Simulation summary

We ran PET-OMat-S (machine-learned potential) on monoclinic TlAsH₄ in No. 5 and found that its lowest optical phonon at the zone centre (negative if imaginary) is -152.8 cm⁻¹.